Calculated properties

- Zn₃CdTe₄ [No. 215]: AM05 (remark: doubtful: it includes the strain energy of another functional's geometry) ΔE_mix vs. F-43m CdTe and F-43m ZnTe 10.41 meV per atom